Computed values

When the (110) surface plane of ZrErSb [I4/mmm, #139] (outermost layer half a plane of Zr, subsurface ErSb) is calculated with DFT-r2SCAN, the surface energy is 1.24 J/m².